r2SCAN run on wurtzite indium mononitride, Zr(In), charge +1 finished: Zr–N distance to the 4 nearest N neighbors = 2.09 Å, radial force constant k_r between Zr and each of its 4 nearest N neighbours = 10.4 eV/Å²